1. NiPd3Se (#4): r2SCAN meta-GGA ΔHf -0.1 eV/atom
2. CdZn2Be2Te5 (C2): r2SCAN+rVV10 ΔHf -0.5 eV/atom